Calculated properties

| Crystal | Space group | Case | Theory | Result |
|---|---|---|---|---|
| Mn2PdTi3 | P4/mmm, #123 | - | PBEsol+SOC | DOS within ~0.2 eV of EF 0.462 states/eV per atom |
| Mg2Pb2S7Zn3 | Cm, #8 | - | HSE06 | calculated Eg 1.99 eV |
| Ag5Mg4Zr | P4/mmm, #123 | - | PBEsol | DOS within ~0.2 eV of EF 0.472 states/eV per atom |
| Mg3WN4 | C2/m | -0.5% biaxial strain in the (001) plane | RS-DDH | calculated Eg 3.24 eV |
| Sn3Pt2Se10 | P-3m1 | +2% biaxial strain in the (0001) plane | rev-vdW-DF2 | DOS within ~0.4 eV of EF 0.225 states/eV per atom; energy difference ΔE with respect to the unstrained lattice 7.171 meV per atom; mean in-plane stress (negative in compression) 2.360 GPa |
| As3In7P4 | R3m, #160 | - | GFN1-xTB (tight binding) | V/N 27.2 A^3/atom |
| Ge2Si3Sn3 | P3m1, #156 | - | GFN1-xTB (tight binding) | K0 60 GPa |
| C2H6Cl5SeTa | Cmc21 | - | rVV10 | V/N 17.0 A^3/atom |